Calculated properties

Within r²SCAN, a neutral oxygen vacancy in alpha-Zn2V2O7 (in the oxygen-rich limit) is found to have a ΔE_f of 4.05 eV.
A neutral Ag vacancy in Sc10Pt4Cu3Ag3Sn6Sb4 [P2] (Ag-rich) was studied in r²SCAN, where its ΔE_f equals 0.70 eV.